LAK on r²SCAN geometries run on low-density amorphous InGaZnO4 (5.53 g/cm³), Ga atom (neighbours O at 1.80, 1.81 and 1.85 Å; nearest metal In at 2.99 Å; 2.04 Å from the defect) at an O vacancy (charge +1; the missing O was bonded to 3 In and 1 Ga; nearest metals In at 1.8 Å, Ga at 2.0 Å, In at 2.5 Å, In at 2.6 Å and Zn at 3.2 Å) (remark: not checked against measurements; a learned potential made the glass; the isotropic part lacks core polarization; this form is never the stable one in HSE06) finished: Fermi contact term of the ⁶⁹Ga nucleus = 606 MHz, smallest-magnitude principal value of the ⁶⁹Ga hyperfine tensor = 556 MHz, gallium-69 principal hyperfine parameter A of intermediate magnitude = 559 MHz, principal ⁶⁹Ga hyperfine coupling constant of largest magnitude = 702 MHz
RPBE//rev-vdW-DF2 run on SiH3N(CH3)2* → SiH2N(CH3)2* + H* on the Si-terminated Mo5Si3(110) surface (remark: no saddle was found on the path) finished: proposed-path barrier height above the adsorbed initial state = 0.00 eV, highest energy on the proposed pathway, relative to the vapour-phase reactant = -0.54 eV